Simulation summary

Bi₂Ge₂O₇ (space group C2/m, no. 12)
functional: PBEsol
remark: without LO-TO splitting
highest-frequency Γ mode without LO–TO splitting: 888 cm⁻¹

Au₂AsPO₈ (space group C2, no. 5), under uniaxial strain of +2.4% in the [010] direction
functional: DD-RSH-CAM
theoretical E_g (direct): 5.412 eV

YCuSnSe₃ (space group Ama2, no. 40)
functional: SevenNet-l3i5 (machine-learned potential)
elastic-constant Debye temperature T_D: 187.1 K

SnPbGe₂Te₆ (space group P312, no. 149), (0001) plane strained biaxially by -1%
functional: LDA
remark: without LO-TO splitting
highest-frequency Γ mode without LO–TO splitting: 269 cm⁻¹

Pt₄ZnCuAl₂ (space group Cmmm, no. 65)
functional: vdW-DF-cx
remark: doubtful: it includes the strain energy of another functional's geometry
formation energy: -0.8 eV per atom

BaPdO3 (space group P6322)
functional: PBEsol
formation energy: -1.6 eV per atom

KMgPCl₆ (space group P312, no. 149), (10-10) plane strained biaxially by +1.2%
functional: HSE06
theoretical E_g (direct): 4.128 eV

K₄H₃F (space group I4/mmm, no. 139)
functional: r2SCAN
formation energy: -0.9 eV per atom